DFT results

PBE predicts that Ga$_8$P$_3$As$_2$Sb$_3$ in Pm, monoclinic has a shortest Sb–neighbor distance in the first coordination shell of 2.600 Å and a longest Sb bond length in the first coordination shell of 2.676 Å. PBE+D3(BJ) predicts that Bi$_2$Sb$_2$S$_3$Te$_3$ in Cm, monoclinic has a shortest Sb–neighbor distance in the first coordination shell of 2.701 Å and a longest Sb bond length in the first coordination shell of 2.729 Å. PBEsol gives Ag$_3$In$_4$Sb in Pm, monoclinic a shortest Sb–neighbor distance in the first coordination shell of 2.803 Å and a longest Sb bond length in the first coordination shell of 3.003 Å. PBEsol gives Sb$_4$P$_3$I$_3$ in Pm, monoclinic a shortest Sb–neighbor distance in the first coordination shell of 2.561 Å and a longest Sb bond length in the first coordination shell of 3.482 Å. LDA gives OsCoSb$_4$ in P2/m, monoclinic a shortest Sb–neighbor distance in the first coordination shell of 2.492 Å and a longest Sb bond length in the first coordination shell of 2.899 Å. PBEsol predicts that Ag$_4$Cu$_5$Sn$_2$Sb in Cm, monoclinic has a shortest Sb–neighbor distance in the first coordination shell of 2.735 Å and a longest Sb bond length in the first coordination shell of 2.956 Å. PBEsol gives Ru$_3$Sb$_4$ in C2/m, monoclinic a shortest Sb–neighbor distance in the first coordination shell of 2.584 Å and a longest Sb bond length in the first coordination shell of 2.790 Å. PBE+D3(BJ) gives BiSbTe$_3$ in Cm, monoclinic a shortest Sb–neighbor distance in the first coordination shell of 2.882 Å and a longest Sb bond length in the first coordination shell of 3.307 Å. r2SCAN gives Al$_4$P$_3$Sb in Cm, monoclinic a shortest Sb–neighbor distance in the first coordination shell of 2.581 Å and a longest Sb bond length in the first coordination shell of 2.630 Å. PBE gives In$_3$GaSb$_4$ in Cm, monoclinic a shortest Sb–neighbor distance in the first coordination shell of 2.701 Å and a longest Sb bond length in the first coordination shell of 2.897 Å. r²SCAN+D3(BJ) gives BiSbSeTe$_2$ in C2/m, monoclinic a shortest Sb–neighbor distance in the first coordination shell of 2.954 Å and a longest Sb bond length in the first coordination shell of 3.067 Å. PBE predicts that GaAl$_4$Sb$_5$ in Cm, monoclinic has a shortest Sb–neighbor distance in the first coordination shell of 2.693 Å and a longest Sb bond length in the first coordination shell of 2.700 Å.